{"formula": "HfCuSn", "sg": "P-62m", "xc": "DFT-PBEsol", "remark": "doubtful: the k-mesh, or the interpolation on it, may be too coarse", "electronic density of states near the Fermi level (within about 0.2 eV) [states/eV per atom]": 0.480}
{"formula": "CoTi2Te4", "sg": "C2/m", "xc": "vdW-DF-C09", "electronic density of states near the Fermi level (within about 0.2 eV) [states/eV per atom]": 0.745}